Formula; Space group; Method; Absorption of a small sphere in water (400 to 700 nm) [μm²/μm³]; Absorption of a small sphere in water (700 to 1350 nm) [μm²/μm³]
ZnCo4S8; F-43m; DFT-r2SCAN; 16; 6.5
Y2CoGa4Ge2; I4/mmm; DFT-r2SCAN; 10; 4.7